Computed values

compound; space group; system; functional; volume per atom [Å³ per atom]
AlAs4In4P; Cm; -; DFT-PBEsol; 26.4
H2Ra2S; I4/mmm; -; DFT (r2SCAN); 25.2
perovskite GaO3Y; -; -; MACE-MPA-0+D3(BJ) (machine-learned potential); 11.2
Br2CuFeI2; P1; biaxially strained by +2% in the (010) plane; DFT-PBEsol; 32.1